When Na4(O2)(OH)2 (space group Cmce) is calculated with r2SCAN+rVV10, the computed least direct gap is 3.61 eV.

We ran r2SCAN+rVV10 on orthorhombic Ca2HfO4 (space group No. 55) and found that its energy of formation is -3.58 eV per atom.

We ran r2SCAN meta-GGA on TlAg3O3 (space group I4132) and found that its volume is 19.9 Å³ per atom.

We ran r2SCAN+U on monoclinic BrCoI (space group No. 9) and found that its computed least direct gap is 2.57 eV.

We ran r2SCAN meta-GGA on CaEu3Si2O8 (space group P-3m1) and found that its density is 5.85 g/cm³, its energy above competing phases is 46 meV/atom and its cohesive energy is 6.12 eV/atom.

We ran an optimally tuned hybrid with spin-orbit coupling on hexagonal LiNbO2 (space group No. 194) and found that its computed band gap is 2.36 eV.

When trigonal Cd2Hg (space group No. 164) (NM calculation) is calculated with r2SCAN meta-GGA, the volume is 23.0 Å³ per atom.

We ran DD-r2SCANH with spin-orbit coupling on Li4HgAs2Se8 (space group P-4) and found that its computed band gap is 2.46 eV.

We ran r2SCAN meta-GGA on tetragonal Ge2Pd2Y (space group No. 139) and found that its bulk modulus is 124 GPa.

When Bi2MoO6 (space group Pca21) is calculated with r2SCAN meta-GGA, the energy of formation is -1.75 eV per atom.

We ran r2SCAN meta-GGA on Ba2AlSi3 (space group P6/mmm) and found that its density is 4.07 g/cm³, its energy above competing phases is 14 meV/atom, its cohesive energy is 4.06 eV/atom and its states at Fermi level is 0.44 per eV per atom.

When orthorhombic Ga4Ti (space group No. 63) is calculated with r2SCAN meta-GGA, the volume is 15.8 Å³ per atom.